When tetragonal VTiCN (P4/mmm) is calculated with LAK, the formation energy is -1.12 eV/atom. We ran PBE+U on orthorhombic V<sub>4</sub>Na<sub>3</sub>O<sub>8</sub> (Pmmn) and found that its formation energy is -2.37 eV/atom. When tetragonal SnMgGe<sub>2</sub>O<sub>4</sub> (I4mm) is calculated with LDA (remark: doubtful: it includes the strain energy of another functional's geometry), the formation energy is -1.68 eV/atom. When tetragonal MnCo<sub>4</sub>Fe<sub>5</sub> (P4/mmm) is calculated with MACE-MPA-0 (machine-learned potential), the formation energy is -0.02 eV/atom. When trigonal Ge<sub>13</sub>Si<sub>3</sub> (P3m1) is calculated with r²SCAN (remark: doubtful: it includes the strain energy of another functional's geometry), the formation energy is 0.02 eV/atom. We ran GGA-PBEsol on monoclinic NiPtGeSi (P2<sub>1</sub>) and found that its formation energy is -0.37 eV/atom. We ran GGA-PBE on Ge₄HoIn₂Ni₄ (I4̄2m) and found that its formation energy is -0.34 eV/atom. When L10 NiFe (P4/mmm) (started as P4/mmm) is calculated with GGA-PBE, the formation energy is -0.07 eV/atom. We ran MACE-MPA-0 (machine-learned potential) on trigonal AlIn<sub>2</sub>PSb<sub>2</sub> (P3m1) and found that its formation energy is -0.16 eV/atom. When HfNbB2 (Pmn21) is calculated with GGA-PBEsol, the formation energy is -0.82 eV/atom. When trigonal AlGaInAs<sub>3</sub> (P3m1) is calculated with MACE-MPA-0 (machine-learned potential), the formation energy is -0.33 eV/atom. We ran SevenNet-0+D3(BJ) (machine-learned potential) on orthorhombic Zr<sub>2</sub>O<sub>3</sub>Se (Pmm2) and found that its formation energy is -2.71 eV/atom.